Simulation summary

cubic ScAuSn (110)/cubic PbTe (110) stack, coincidence cell 2 by r2SCAN+rVV10 with HSE06 band edges => valence band step from PbTe to ScAuSn 1.01 eV, conduction band step from PbTe to ScAuSn 0.781 eV
cubic CsBr (110)/cubic MgO (100) interface, coincidence cell 2 by r2SCAN+rVV10 => ideal work of separation (W_sep) 0.327 J/m^2, shortest nearest-neighbor distance across the interface 3.09 Å, interface dipole -0.200 eV
P63/mmc Mg(0001) on R-3m CdCl2(0001) by r2SCAN+rVV10 (remark: this method failed a lab check: work of separation) => ideal work of separation (W_sep) 0.167 J/m^2
Cmcm SrSn(010) on I-42d SiO2(101) by r2SCAN+rVV10 with HSE06 band edges (remark: this method failed a lab check: a barrier's change between two metals on one substrate) => ΦBn 2.01 eV, ΦBp 5.81 eV
HgGa4Sb4Te (R3m, rhombohedral) by r2SCAN+rVV10 => shear modulus G 29 GPa, E 74 GPa
monoclinic ScAl3N4 (010) [wurtzite (11-20)]/rhombohedral MgTiO3 (01-12) interface by r2SCAN+rVV10 => ideal work of separation (W_sep) 3.01 J/m^2, shortest nearest-neighbor distance across the interface 1.79 Å, interface dipole -0.153 eV
hexagonal CrSb (0001)/hexagonal Mn5Ge3 (0001) interface by r2SCAN+rVV10 => ideal work of separation (W_sep) 2.66 J/m^2, shortest nearest-neighbor distance across the interface 2.62 Å, work function difference (CrSb minus Mn5Ge3) -0.997 eV
tetragonal CoPt (100)/tetragonal HgCdTe2 (100) [zincblende (110)] Schottky contact by r2SCAN+rVV10 with HSE06 band edges (remark: this method failed a lab check: a barrier's change between two metals on one substrate) => ΦBn -0.366 eV, ΦBp 0.799 eV
trigonal BaMg2P2 (0001)/tetragonal BaSe3 (101) stack by r2SCAN+rVV10 with HSE06 band edges => valence band step from BaSe3 to BaMg2P2 1.03 eV, conduction band step from BaSe3 to BaMg2P2 0.929 eV
tetragonal Sr4As2O (001)/4H SiC (10-10) interface by r2SCAN+rVV10 => ideal work of separation (W_sep) 1.47 J/m^2, shortest nearest-neighbor distance across the interface 2.47 Å, interface dipole -1.62 eV
orthorhombic Nb3B4 (001)/cubic ZrRh3 (110) interface by r2SCAN+rVV10 => ideal work of separation (W_sep) 4.98 J/m^2, shortest nearest-neighbor distance across the interface 2.26 Å, work function difference (Nb3B4 minus ZrRh3) -0.605 eV
cubic Ac (100)/orthorhombic TiSi (110) interface by r2SCAN+rVV10 => ideal work of separation (W_sep) 2.10 J/m^2, shortest nearest-neighbor distance across the interface 2.95 Å, work function difference (Ac minus TiSi) -1.43 eV
Rh2ZrSi (Cmcm, orthorhombic) by r²SCAN => shear modulus G 75 GPa, E 201 GPa
MgI2/PbBi2Te4 vdW heterojunction by r2SCAN+rVV10 => adhesion energy 10.4 meV Å⁻², vertical distance between the layers 3.78 Å, interface dipole -0.118 eV
P41212 SiO2(101) on I222 Ag2BaSnSe4(010) by r2SCAN+rVV10 => ideal work of separation (W_sep) 1.52 J/m^2, shortest nearest-neighbor distance across the interface 2.09 Å, interface dipole 1.02 eV
P3221 SiO2(10-11) on I-42d CuInSe2(110), fit 3 by r2SCAN+rVV10 => shortest nearest-neighbor distance across the interface 1.86 Å